First-principles data

compound & symmetry & system & method & remark & result \\
\hline
Ba$_3$TiS$_5$ & No. 140 & chromium dopant on a titanium site (CrTi), optimal growth conditions for forming the defect & r2SCAN+rVV10 with HSE06 band edges & - & ΔE$_f$(q = +2) with the Fermi energy at the VBM 0.15 eV; ΔE$_f$(q = +1) with the Fermi energy at the VBM -0.07 eV; ΔE$_f$(q = 0) with the Fermi energy at the VBM 0.14 eV; ΔE$_f$(q = -1) with the Fermi energy at the VBM 1.49 eV; ΔE$_f$(q = -2) with the Fermi energy at the VBM 3.66 eV \\
Zr$_4$Fe$_2$N & No. 227 & isolated Cu solute atom & r2SCAN & it replaces Fe & solution enthalpy at the solid solubility limit -0.06 eV; volume change of the host lattice 1.1 Å³ per solute atom \\